Simulation summary

At the SevenNet-l3i5 (machine-learned potential) level, CdPb3Te2S2 [Pmmm, orthorhombic] (remark: doubtful: the cell and its end members may not have kept one structure) shows a mixing energy relative to Pb3CdS4 and Pb3CdTe4 in the Pmmm structure of 91.88 meV/atom.